DFT results

r2SCAN+rVV10 run on Hf₂HgCS₂ (space group No. 166) finished: enthalpy of formation = -1.18 eV/atom
r2SCAN meta-GGA run on Cs4Rb6Cd2O7 (space group P-1) finished: enthalpy of formation = -1.16 eV/atom